Simulation summary

crystal  space group  case  theory  remark  minimum H-B distance [Å]  distance from H to the nearest ideal B lattice site [Å]  jump length of H [Å]
niobium diboride (NbB₂)  P6/mmm  Hᵢ migration, at the highest saddle for diffusion within the (001) plane, H next to 2 B  DFT (r2SCAN)  the real crystal is probably full of vacancies, unlike this ideal one  1.33  1.22  1.00